Simulation summary

GAM gives Hf5ZrZn2P2 in Cm (remark: doubtful: it relaxed to a cell whose proportions differ from the given one's by over 8%) a DOS near EF (about ±0.4 eV) of 0.645 states/eV per atom and an energy of mixing ΔE_mix (reference states: Zr3ZnP and Hf3ZnP, both in space group Cmcm) of 2.344 meV per atom.